{"formula": "Nb3Co", "sg": "Pm-3n, cubic", "case": "neutral Nb_Co center, 32-atom cell, Nb-rich", "xc": "PET-MAD-S 1.6 (machine-learned potential)", "defect formation energy [eV]": 0.36}
{"formula": "Au4In7Bi", "sg": "P-43m, cubic", "case": "neutral Au_i center, 24-atom cell, from the pure elements", "xc": "r2SCAN+rVV10", "defect formation energy [eV]": 0.95}
{"formula": "Ga7NP2As4", "sg": "P1", "case": "neutral Ga vacancy (site 3 of 7), 28-atom cell, from the pure elements", "xc": "DFT (PBEsol)", "defect formation energy [eV]": 3.29}
{"formula": "EuMoO4Cl", "sg": "C2/m", "case": "neutral O vacancy (site 3 of 3), 28-atom cell, from the pure elements", "xc": "r2SCAN meta-GGA", "defect formation energy [eV]": 1.96}
{"formula": "Ca2HfPt7P3", "sg": "I-4m2, tetragonal", "case": "neutral Ca_Pt center (site 3 of 4), 26-atom cell, from the pure elements", "xc": "DFT (PBEsol)", "defect formation energy [eV]": 1.81}
{"formula": "AgSAsO", "sg": "P21, monoclinic", "case": "neutral V_Ag center (site 2 of 2), 32-atom cell, from the pure elements", "xc": "PET-OMAD-S (machine-learned potential)", "defect formation energy [eV]": 0.53}
{"formula": "Ba5Ag2Sn", "sg": "Fmmm, orthorhombic", "case": "neutral V_Ag center (site 1 of 2), 32-atom cell, from the pure elements", "xc": "r2SCAN meta-GGA", "defect formation energy [eV]": 0.89}
{"formula": "HfMoN2", "sg": "P-6m2, hexagonal", "case": "neutral N_Hf center, 32-atom cell, from the pure elements", "xc": "DFT (PBEsol)", "defect formation energy [eV]": 9.28}
{"formula": "Sr2Mg2SiGe", "sg": "P4mm", "case": "neutral Mg-on-Ge antisite, 24-atom cell, from the pure elements", "xc": "r2SCAN meta-GGA", "defect formation energy [eV]": 2.89}
{"formula": "bismuth sodium titanate", "sg": "R3, rhombohedral", "case": "neutral Bi_Na center, 40-atom cell, from the pure elements", "xc": "DFT (PBEsol)", "remark": "doubtful", "defect formation energy [eV]": 3.52}
{"formula": "Ti5Nb2Au", "sg": "I4/mmm, tetragonal", "case": "neutral V_Ti center (next to 8 Ti), 32-atom cell, from the pure elements", "xc": "r2SCAN meta-GGA", "defect formation energy [eV]": 1.34}
{"formula": "Y3Sc2InN6", "sg": "P-3m1, trigonal", "case": "neutral Y_Sc center, 36-atom cell, from the pure elements", "xc": "r2SCAN meta-GGA", "defect formation energy [eV]": 0.30}
{"formula": "In10Sn4Bi", "sg": "I4/m", "case": "neutral Sn vacancy, 30-atom cell, from the pure elements", "xc": "r2SCAN meta-GGA", "remark": "doubtful", "defect formation energy [eV]": -0.12}
{"formula": "ordered MoS0.25Se0.25Te1.5", "sg": "Cm, monoclinic", "case": "neutral Te_Mo center (site 3 of 4), 24-atom cell, from the pure elements", "xc": "PET-OMat-S (machine-learned potential)", "remark": "doubtful: it includes the strain energy of another functional's geometry", "defect formation energy [eV]": 3.51}
{"formula": "MnCr2TeO8", "sg": "Cmmm, orthorhombic", "case": "neutral V_O center (next to 2 Cr and 1 Mn), 24-atom cell, from the pure elements", "xc": "HSE06 hybrid DFT", "remark": "not the ground state; doubtful: it includes the strain energy of another functional's geometry", "defect formation energy [eV]": 3.35}
{"formula": "Sr2Au", "sg": "Pnnm, orthorhombic", "case": "neutral Sr_i center, 24-atom cell, Au-rich", "xc": "HSE06 hybrid DFT", "remark": "doubtful: it includes the strain energy of another functional's geometry", "defect formation energy [eV]": 1.67}
{"formula": "ordered Hf0.6Ti0.4S0.8Se1.2", "case": "neutral Hf_Ti center (next to 4 S and 2 Se) in a sheet, 30-atom cell, from the pure elements", "xc": "HSE06 hybrid DFT", "remark": "doubtful: it includes the strain energy of another functional's geometry", "defect formation energy [eV]": -0.88}
{"formula": "Ga2AlN3", "sg": "C2221, orthorhombic", "case": "neutral V_Ga center (site 1 of 2), 48-atom cell, from the pure elements", "xc": "DFT-LDA", "remark": "doubtful: it includes the strain energy of another functional's geometry", "defect formation energy [eV]": 7.83}
{"formula": "Ag9Ga2Sn", "sg": "P4/mmm, tetragonal", "case": "neutral V_Ag center (site 2 of 4), 24-atom cell, from the pure elements", "xc": "OFR2", "remark": "doubtful: it includes the strain energy of another functional's geometry", "defect formation energy [eV]": 0.62}
{"formula": "Nb2IrRh", "sg": "P4/mmm, tetragonal", "case": "neutral Nb_Ir center, 32-atom cell, from the pure elements", "xc": "DFT (PBEsol)", "defect formation energy [eV]": 1.89}
{"formula": "manganese disulfide", "case": "neutral V_S center in a sheet, 36-atom cell, Mn-rich", "xc": "DFT (PBEsol)", "defect formation energy [eV]": 0.72}
{"formula": "ScTiCu4GaAl", "sg": "P4/mmm, tetragonal", "case": "neutral V_Al center, 32-atom cell, from the pure elements", "xc": "PET-OMat-S (machine-learned potential)", "defect formation energy [eV]": 2.51}
{"formula": "HfZr2N", "sg": "Immm, orthorhombic", "case": "neutral O_i center, 36-atom cell, from the pure elements", "xc": "r2SCAN meta-GGA", "defect formation energy [eV]": -5.42}
{"formula": "Ru6IrAg", "sg": "P4/mmm, tetragonal", "case": "neutral O_i center, 32-atom cell, from the pure elements", "xc": "MACE-MPA-0 (machine-learned potential)", "defect formation energy [eV]": 0.25}